At the r²SCAN level, the neutral oxygen vacancy (VO) in AcInO3 (actinium indium oxide) (Pnma, no. 62) shows a change of the net moment by a vacancy of 0.00 μB. At the r²SCAN level, CoNi5 (P4/mmm) shows a shear modulus of 107 GPa and a Young's modulus of 276 GPa. At the r²SCAN level, the (112) surface of Ca3In2N3 (calcium indium nitride) (I4/mmm, no. 139) shows a work function of 3.83 eV. According to r²SCAN+U, TlLuCoTeO7 (Imma, no. 74) has a calculated band gap of 0.71 eV. According to r²SCAN+U, FeInV2O8 (iron indium vanadium oxide) (C2/m, no. 12) has a magnetic moment of 0.00 μB per atom. At the r²SCAN+U level, Ce7Y2Pt2Pa2O24 (Immm, no. 71) shows a magnetic moment of 0.00 μB per atom. According to HSE, aluminium orthovanadate (Cmcm, no. 63) has a calculated least direct gap of 4.88 eV, a density of 3.65 g/cm³ and an energy above competing phases of 32 meV/atom. At the GGA-PBEsol level, the (010) surface of Nb2AuN (niobium gold nitride) (Cmcm, no. 63) shows a surface energy of 1.92 J/m².